formula, system, method, remark, result
free-standing (111) slab of polar orthorhombic (Pca21) HfO2 with 5 cation layers, "polar axis c, in-plane lattice relaxed, with areas as cut, bare", r2SCAN+rVV10, not checked against measurements; the k-mesh can miss a band edge, "electron affinity (from the bulk band edge, polarization's positive face) 1.20 eV; electron affinity (from the bulk band edge, polarization's negative face) 3.60 eV"
*CHC(O)O + *O → *CC(O)O + *OH on Ir(211), -, harmonic transition-state theory on r2SCAN+rVV10//rev-vdW-DF2, the same calculation in rev-vdW-DF2 missed its lab check on barriers, "log10 of the forward rate constant in s⁻¹ (200 °C, per site at unit coverages) -4.3; log10 of the forward rate constant in s⁻¹ (300 °C, per site at unit coverages) -1.3; log10 of the forward rate constant in s⁻¹ (400 °C, per site at unit coverages) 0.8; log10 of the backward rate constant in s⁻¹ (300 °C, per site at unit coverages) -3.8"